First-principles data

At the r2SCAN level, (111) cleavage with As replacing Si atoms at the fracture plane in CoSi2 [Fm-3m, cubic] (fluorite-type structure, 2.05 As per nm² or 1 per 4 primitive cells of the plane, neutral cell, cut between atomic planes 1.53 Å apart, with Si outermost on both sides, with As in the crystal before cleaving) shows a net Bader charge of arsenic of -0.20 e, a shortest As-Co interatomic distance of 2.302 Å and a sheet-normal dilatation of 0.00 Å.
According to r2SCAN, Mg on Ga's site next to interstitial H in zinc-blende GaAs [F-43m] (charge 0, atom: As with 1 H at 1.52 Å and 3 Ga at 2.46 to 2.49 Å, 1.5 Å from the defect) has an As Bader charge q (ground state) of -0.23 e and an As Bader charge variation ΔQ with respect to the perfect lattice of 0.44 e.
At the r2SCAN level, the silicon–zinc complex (SiIn–ZnGa) in CuAu-I ordered In0.5Ga0.5As [P-4m2, tetragonal] (In and Ga in alternate (001) planes (the real alloy is mostly random), charge 0) shows a net Bader charge of one arsenic atom located 1.3 Å from the centre of the defect of -0.75 e, a net Bader charge of one arsenic atom located 3.1 Å from the centre of the defect of -0.75 e, an average Bader charge of 2 As atoms 3.2 Å from the defect center of -0.72 e, a net Bader charge of one arsenic atom located 3.3 Å from the centre of the defect of -0.70 e, an average Bader charge of 2 In atoms 3.6 Å from the defect center of 0.70 e and an average Bader charge of 2 Ga atoms 3.6 Å from the defect center of 0.68 e.